DFT results

We ran DLPNO-CCSD(T)/CBS//B3LYP-D4 plus ωB97M-V/SMD solvation with no outer waters on the uptake of dissolved C2H3N by the aqueous [Cu(H2O)4]⁺ cation to form [Cu(C2H3N)(H2O)3]⁺ with loss of one H2O (ligand, in any protonation state: acetonitrile) (remark: the same calculation in ωB97M-V/SMD missed its lab check; the method's mean absolute error on like measurements is 9.5 log units) and found that its log10 of the stability constant at 25 °C is 4.8. When [Zn(H2O)6]²⁺ + C4H5NO4²⁻ = [Zn(C4H5NO4)(H2O)3] + 3 H2O (aqueous) (ligand, in any protonation state: L-aspartate) is calculated with ωB97M-V/SMD//B3LYP-D4 with no outer waters (remark: this method missed its lab check; the method's mean absolute error on like measurements is 8.1 log units), the log10 of the stability constant at 25 °C is 19.0 and the ΔG°_rxn(25 °C) is -108.7 kJ/mol. When [Ni(H2O)6]²⁺ + CO3²⁻ = [Ni(CO3)(H2O)4] + 2 H2O (aqueous) (ligand, in any protonation state: carbonate) is calculated with ωB97M-V/SMD//B3LYP-D4 with 12 explicit outer waters (remark: this method missed its lab check; the method's mean absolute error on like measurements is 1.8 log units), the log10 of the stability constant at 25 °C is 8.6 and the ΔG°_rxn(25 °C) is -49.2 kJ/mol. We ran LC-ωPBE-D3(BJ)/SMD//B3LYP-D4 with no outer waters on [Au(H2O)4]³⁺ + C2H4NO2⁻ ⇌ [Au(C2H5NO2)(OH)(H2O)2]²⁺ + H2O in water (ligand, in any protonation state: glycinate) (remark: the same calculation in ωB97M-V/SMD missed its lab check; the method's mean absolute error on like measurements is 8.8 log units) and found that its log10 of the stability constant at 25 °C is 43.1.